Calculated properties

formula & symmetry & method & result \\
\hline
Be$_{2}$O$_{7}$Sb$_{2}$ & #2 & DFT (PBEsol) & ΔE$_{f}$ -1.88 eV/atom \\
LaScSnO5 & Pbam & r2SCAN+rVV10 & net spin moment 0.00 μB per atom \\